DFT results

crystal	symmetry	theory	remark	ΔH_mix relative to CdHgSeTe (Pm) and CdHgSTe (Pm) [meV per atom]
Cd₂Hg₂SeSTe₂	Pm	CAM-B3LYP	doubtful: it includes the strain energy of another functional's geometry	4.845